Simulation summary

At the BLYP level, Ir2Ta3 (P4/mmm) shows an electronic DOS in a window of about ±0.2 eV centered on the Fermi energy of 0.913 states/eV per atom.
According to PBEsol, CuAu-ordered Ga2PAs (P-4m2) (-1% biaxial strain in the (001) plane) has a strain perpendicular to the (001) plane of 0.890 %.
At the HSE06 level, CsCl-type BiLa shows an electronic DOS in a window of about ±0.2 eV centered on the Fermi energy of 0.513 states/eV per atom and a Fermi-surface average of vF of 4.209 10⁵ m/s.
According to PET-OMAD-S (machine-learned potential), In6K (Pm-3m) has a C11 of 54.33 GPa, a C12 of 7.03 GPa and a C44 of -1.80 GPa.
At the PBEsol level, TlLi2AsS4 (I-42m) ((100) biaxial strain, ε = +1.5%) (remark: doubtful: two programs disagree under PBEsol) shows an electron effective mass of 1.58 m0.
At the LDA (VWN) level, USn3 (Pm-3m) (remark: not the ground state; doubtful) shows a total magnetic moment per atom of 0.26 μB per atom.
At the evGW@r2SCAN level, AlScAg2S2Te2 (C2) shows a theoretical smallest direct gap of 2.785 eV.
At the HSE06 level, Al3Ga4Sb4As3 (Imm2) shows a theoretical electronic band gap of 1.14 eV.
At the vdW-DF-cx level, AlCd3Ni4 (I4/mmm) shows an electronic DOS in a window of about ±0.2 eV centered on the Fermi energy of 0.593 states/eV per atom.
According to PBEsol, Ir3Mn2Ge (P6_3/mmc) (remark: not the ground state; without LO-TO splitting) has a highest Γ-point phonon frequency of 342 cm^-1.
According to HSE06, PbGe5Se8 (C2/m) (on the lattice of Sn5PbSe8) has a theoretical electronic band gap of 0.00 eV.
According to PBEsol+DMFT, MoS2 (C2/m) has a maximum long-time d-shell magnetic moment in the paramagnetic phase of 0.040 Bohr magnetons, an instantaneous d-shell moment (maximum over sites) of 1.720 Bohr magnetons and a quasiparticle mass enhancement of 1.046.
According to r2SCAN, Cd3Zn2SeTe4 (Cm) has a volume per atom of 31.1 Å3/atom.
At the PBEsol level, Co2Al5 (P63/mmc) (+1.6% biaxial strain in the (11-20) plane) shows an electronic DOS in a window of about ±0.4 eV centered on the Fermi energy of 0.290 states/eV per atom, an elastic strain energy of 5.662 meV per atom and an average in-plane normal stress (+ tensile, − compressive) of 4.106 GPa.
At the PET-MAD-S 1.6+D3(BJ) (machine-learned potential) level, t-Se (shear strain of +0.75% between the [0001] and [1-100] directions) shows an elastic strain energy of 0.070 meV per atom and a shear stress σs of 0.113 GPa.
At the MACE-MPA-0 (machine-learned potential) level, GaTl2Cs3O6 (C2/m) ((010) biaxial strain, ε = +1.5%) shows a volume per atom of 18.0 Å3/atom.
At the PET-OMAD-S (machine-learned potential) level, GaCu2Sr2Ge3 (Amm2) shows a volume per atom of 20.2 Å3/atom.
At the r2SCAN level, RePd6Au2 (C2/m) (-0.5% biaxial strain in the (010) plane) shows a volume per atom of 15.3 Å3/atom.
According to vdW-DF3-opt1, TaAsTe (Immm) has an electronic DOS in a window of about ±0.2 eV centered on the Fermi energy of 0.526 states/eV per atom.
At the PBEsol level, SnZrLaKO6 (P-42_1m) shows an electron effective mass of 0.44 m0.
At the B3PW91 level, GaDyH4F2 (I4/mmm) shows a maximum site-projected spin moment of 4.910 Bohr magnetons.
According to LDA, CrCu2SiSe4 (I-42m) has an electronic DOS in a window of about ±0.2 eV centered on the Fermi energy of 0.316 states/eV per atom, a spin polarisation near the Fermi level of 100 % and a maximum site-projected spin moment of 3.965 Bohr magnetons.
At the optPBE-vdW level, ordered SrSn0.75Si0.25 (Pmm2) shows an E_f of -0.65 eV atom⁻¹.
According to PBEsol+SOC, Ni3BaSi (P4/nmm) has an electronic DOS in a window of about ±0.2 eV centered on the Fermi energy of 0.828 states/eV per atom.